Q: What does optB88-vdW//r2SCAN+rVV10 give for the reaction O-H* + Hf(NMe2)4 → O-Hf(NMe2)3* + HNMe2 (Hf(NMe2)4 = tetrakis(dimethylamido)hafnium) at a full inhibitor layer of octylphosphonic acid (bound by OctPO3H2 + OH* → PC8H17O3* + H* + H2O; 5.0 per nm²), less one molecule per cell, on amorphous HfO2 with 6.7 OH per nm² (1.19 nm² cell) (remark: not checked against measurements; from a constrained structure, not a true saddle; one patch of a glass that a learned potential made; the reference layer relaxed to a lower form)?
A: The apparent activation energy relative to the separated reactants is 4.69 eV, the activation energy from the adsorbed state is 5.75 eV and the shift of the transition-state energy by the inhibitor, inhibited less uninhibited surface, each at its best site is 6.71 eV.